First-principles data

compound	functional	remark	thermochemical threshold energy at 0 K [eV]
the gas-phase dissociative electron attachment e⁻ + ScEt2(OH) → ScEt(OH)⁻ + C2H5	r2SCAN-D4//ωB97X-D3(BJ)	not checked against measurements	2.10
gas-phase dissociative electron attachment e⁻ + NbPhCl4 → NbPhCl3⁻ + Cl	ωB97M-V//ωB97X-D3(BJ)	not checked against measurements	0.63
gas-phase dissociative electron attachment e⁻ + TaO(OH)(OtBu)2 → TaO(OtBu)2⁻ + OH	ωB97M-V//ωB97X-D3(BJ)	not checked against measurements	4.46
the gas-phase dissociative ionization e⁻ + SeCl(OtBu) → Se(OtBu) + Cl⁺ + 2 e⁻	PBE0-D3(BJ)//ωB97X-D3(BJ)	not checked against measurements	15.64